Computed values

CsPbH$_3$F$_6$ (space group R$\bar{3}$, #148) was studied in HSE06, where its calculated minimum direct band gap equals 6.84 eV, its calculated E$_g$^SOC equals 5.87 eV and its calculated direct band gap with SOC equals 5.87 eV.
AlGa$_2$CuSr (space group I$\bar{4}$m2, #119) was studied in r2SCAN, where its wavelength of the reflectance dip equals 740 nm and its reflectivity at the dip equals 40 %.
C$_{26}$H$_{42}$N$_4$ (space group P$\bar{1}$, #2) was studied in r²SCAN+rVV10, where its mean C Bader volume equals 8.5 Å³, its mean H Bader volume equals 6.7 Å³ and its mean N Bader volume equals 9.6 Å³.
Within r2SCAN, Sc4HfCu5 (space group P4/mmm) is found to have a real dielectric function ε$_1$(633 nm) of -2.5 and an absorptive part ε$_2$ of the complex permittivity for 633 nm light of 8.5.
GaTa$_2$C (space group R$\bar{3}$m, #166) was studied in r2SCAN, where its bulk modulus K equals 195 GPa.
Within r2SCAN, Al$_4$Pd$_2$MgSc (space group Amm2, #38) is found to have an ε$_2$ at 3 eV excluding the intraband (Drude) term of 12 and an ε$_2$ at 5 eV excluding the intraband (Drude) term of 6.8.
Within r²SCAN+rVV10, CaBi2Cu2O4Se2 (space group I4/mmm) is found to have a mean Ca Bader volume of 11.1 Å³, a mean Bi Bader volume of 21.4 Å³, a mean Cu Bader volume of 12.8 Å³, a mean O Bader volume of 14.0 Å³ and a mean Se Bader volume of 27.0 Å³.
HfSrS$_3$ (space group C2/m, #12) was studied in r2SCAN, where its EFG V$_{zz}$ (Sr) equals -3.62 ×10²¹ V/m², its η of the EFG at Sr equals 0.20, its modulus of the strontium nuclear quadrupole coupling e²Qq/h equals 26.7 MHz, its highest Sr NQR frequency equals 4.43 MHz, its EFG V$_{zz}$ (Hf) equals -6.31 ×10²¹ V/m² and its η of the EFG at Hf equals 0.84.
C$_6$H$_4$Br$_2$O$_2$S (space group Cc, #9) was studied in r²SCAN+rVV10, where its number of 2p electrons per carbon atom in filled states equals 2.5, its centroid of the occupied C 2p PDOS (E$_{VBM}$ = 0) equals -5.74 eV, its number of 1s electrons per hydrogen atom in filled states equals 0.7, its centroid of the occupied H 1s PDOS (E$_{VBM}$ = 0) equals -6.02 eV, its number of 2p electrons per oxygen atom in filled states equals 4.3 and its centroid of the occupied O 2p PDOS (E$_{VBM}$ = 0) equals -5.29 eV.
Within r2SCAN, Pb$_2$TeO$_5$ (space group C2/c, #15) is found to have a bandgap (r2SCAN, SOC not included) of 2.70 eV.
Within r²SCAN+U, Co$_2$Na$_2$B$_{12}$O$_{21}$ (space group C2/c, #15) is found to have a net magnetization of 0.00 μ_B/atom.
ZnAgLaSr (space group F$\bar{4}$3m, #216) was studied in r2SCAN, where its electronic density of states at the Fermi level N(E$_F$) equals 0.74 per eV per atom.
C5H14AsNO4 (space group P21) was studied in r²SCAN+rVV10, where its average partial charge on carbon by Bader partitioning equals 0.12 e, its average partial charge on hydrogen by Bader partitioning equals 0.19 e, its average partial charge on arsenic by Bader partitioning equals 2.81 e, its average partial charge on oxygen by Bader partitioning equals -1.24 e and its average partial charge on nitrogen by Bader partitioning equals -1.15 e.
Ga$_3$RhCa$_3$ (space group C2/m, #12) was studied in r2SCAN, where its CIELAB lightness L* equals 79, its redness (a*) equals -1, its CIELAB b* equals 3 and its CIELAB chroma C* equals 3.
Y$_2$BaGe$_3$O$_{10}$ (space group P2$_1$/m, #11) was studied in r2SCAN, where its mean Ba Bader volume equals 25.6 Å³, its mean Y Bader volume equals 12.9 Å³, its mean Ge Bader volume equals 7.8 Å³ and its mean O Bader volume equals 15.9 Å³.
CuClF$_2$ (space group P$\bar{1}$, #2) was studied in r²SCAN+rVV10 shifted to the HSE06 gap, where its refractive index at 26° from [001] at a wavelength of 589 nm equals 1.52, its refractive index n at 36° from [100] (λ = 589 nm) equals 1.60 and its n(589 nm) at 21° from the b axis equals 1.82.